First-principles data

formula, case, theory, Si–Si_LG distance (LG: leaving group) [Å], magnitude of the imaginary wavenumber [cm-1]
the second transition state in the aqueous cleavage of the Si-Si bond of Si(OSiH3)3-SiH3 (a cluster model of silicon under its native oxide) by HF2⁻, "3 further explicit waters, etchant at 1 mol/L, associative path; at this point: Si-Si breaks", B3LYP-D4/C-PCM, 3.015, 136